Calculated properties

[r2SCAN] sapphire (aluminium oxide): electronic permittivity = 3.05 [observed: electronic permittivity = 3.1 (single crystal, 300 K)]
[RPBE] strontium tantalum gallium silicate (P321): electronic permittivity = 3.39
[PBE+D3] monocalcium gallate (Pna21): electronic permittivity = 3.56
[PBE0] inverse spinel CuFe2O4 (Imma): electronic permittivity = 5.40